Simulation summary

formula	space group	system	method	remark	result
amorphous Al₂O₃ surface bearing 7.2 OH groups per nm²	-	bis(ethylbenzene)molybdenum adsorbed on a full inhibitor layer of (dimethylamino)trimethylsilane (bound by SiMe3(NMe2) + H* → SiC3H9* + C2H7N; 2.7 per nm²), 1.11 nm² supercell	transition-state theory on HSE06-D3(BJ)//r²SCAN+rVV10	not checked against measurements; crowded by its periodic images; one patch of a glass that a learned potential made; the slab has a lower form; with estimated vibrations	Arrhenius activation energy E_a,des for desorption of the intact molecule, T = 250 °C 0.80 eV; log10 of the molecular desorption rate constant in s⁻¹ at 150 °C 8.8; log10 of the molecular desorption rate constant in s⁻¹ at 250 °C 10.7; log10 of the molecular desorption rate constant in s⁻¹ at 350 °C 11.9
isolated system of one neutral zinc atom and one neutral tellurium atom	-	spin-polarized (unrestricted), lowest state found	scalar-relativistic ωB97M-V	unlike r2SCAN's	2M_S at R = 0.4 Å 2; 2M_S at R = 0.45 Å 2; 2M_S at R = 0.6 Å 0.00
anatase TiO₂	I4₁/amd	manganese interstitial (Mnᵢ)	r2SCAN	a lower state may be missing	number of unpaired spins in charge state +6 3; number of unpaired spins in charge state +5 2; number of unpaired spins in charge state +4 3; number of unpaired spins in charge state +3 4; number of unpaired spins in charge state +2 3; Mn local moment for q = +6 (PAW sphere) 1.98 μ_B
the gas-phase dissociative ionization e⁻ + AuMe(C2H4) → AuMe⁺ + C2H4 + 2 e⁻	-	-	CCSD(T)//ωB97X-D3(BJ)	not checked against measurements	thermochemical onset at 0 K 10.62 eV
amorphous 1:1:4 indium-gallium-zinc oxide	-	O atom (bonded to 1 In and 3 Zn; 2.99 Å from the defect) at an O vacancy holding one H (charge -1; as H on metal; the missing O was bonded to 1 In, 1 Ga and 1 Zn; nearest metals Ga at 2.0 Å, In at 2.1 Å, Zn at 2.4 Å, In at 3.2 Å and Zn at 3.5 Å)	LAK on r²SCAN geometries	such values missed their lab check; a learned potential made the glass; it may ionize in a larger cell; metals trap two of the electrons, and in HSE06 such forms are almost never as stable as charge +1	C_Q(¹⁷O) -2.70 MHz
free-standing (110) slab of tetragonal (P42/nmc) ZrO₂ with 6 cation layers	-	indexed with a = 3.6 Å, b = 3.6 Å, c = 5.2 Å, 1 × (O → 2 F) per 26 Å² surface cell on each side	r²SCAN+rVV10	not checked against measurements; it may have no barrier to the lower form; only metastable	relative change in interlayer spacing from the bulk value for cation layers 1 and 2 (layer 1 at the face with the higher vacuum level) 2.1 %; relative change in interlayer spacing from the bulk value for cation layers 2 and 3 (layer 1 at the face with the higher vacuum level) 0.0 %; relative change in interlayer spacing from the bulk value for cation layers 3 and 4 (layer 1 at the face with the higher vacuum level) 0.4 %; relative change in interlayer spacing from the bulk value for cation layers 4 and 5 (layer 1 at the face with the higher vacuum level) -0.1 %; relative change in interlayer spacing from the bulk value for cation layers 5 and 6 (layer 1 at the face with the higher vacuum level) 2.4 %
O_i in a-InGaZnO₄ (quench rate 3 K/ps)	-	averaged over sites, Fermi level at E_C, chemical potential from ½O₂	r2SCAN	a learned potential made the glass; not checked against measurements, and a related check on crystals missed	defect formation energy E^f[X^q] for q = 0 0.81 eV; defect formation energy E^f[X^q] for q = -2 -0.74 eV
Ni/Si-terminated NiSi(111) with one Si atom 4.9 Å below the surface replaced by I	-	lattice parameters b < a < c	r²SCAN+rVV10 on rescaled rev-vdW-DF2 geometries	the same calculation in rev-vdW-DF2 missed its lab check on pure metals	E_sub (I from HI(g) − ½H₂(g), Si to Si(s)) 3.77 eV
amorphous SiO₂ slab bearing 4.1 OH per square nanometer of surface	-	band of the wag of CH2 bonded to two C (one mode per cell) at the reacting site after the step O-H* + Si(nPr)Cl3 → O-Si(nPr)Cl2* + HCl, cell area 1.5 nm²	r²SCAN+rVV10	such values missed their lab check in r2SCAN+rVV10; one small patch, and a learned potential made the glass; the product may have lower forms	vibrational frequency in the harmonic approximation 1357 cm-1
Si–N bond rupture upon HF attack on the silicon nitride model compound SiF₃-NH₂ in aqueous media	-	3 additional explicit water molecules, 1 M etchant, associative mechanism	ωB97M-V/SMD//B3LYP-D4	this method missed its lab check; ωB97M-V's Si-N barriers are far below those from measured etch rates	free energy of activation ΔG_act (25 °C, max. rise from reactants or any prior minimum) 73.0 kJ mol⁻¹; log10(k_Eyring/s⁻¹) per bond at 25 °C with 1 mol/L etchant 0.0
Ga₂O₃ in the amorphous phase	-	Ga atom (bonded to 6 O; 2.65 Å from the defect) at interstitial H (charge +1; as a hydroxyl; nearest metals Ga at 2.3 Å, Ga at 2.6 Å, Ga at 2.7 Å, Ga at 2.8 Å and Ga at 2.9 Å)	HSE06 on r²SCAN geometries	such values missed their lab check; a learned potential made the glass; includes a lasting rearrangement of the glass	⁷¹Ga QCC (C_Q) 10.5 MHz
OSiO adsorbed on Si-terminated Mo3Si(110)	-	-	rev-vdW-DF2	this method missed its lab check	E_f [H₂O(g)/SiH₄(g)/H₂(g) reference] -2.56 eV